{"compound": "Ti(OMe)4 adsorbed on bare monoclinic HfO2(-111)", "system": "coverage 0.76 per nm², intact", "method": "r²SCAN+rVV10", "shortest bond from adsorbate O to surface Hf [Å]": 2.15, "shortest bond from adsorbate Ti to surface O [Å]": 1.91, "largest change in Ti-O bond length on adsorption [Å]": 0.286, "largest change in C-O bond length on adsorption [Å]": 0.024}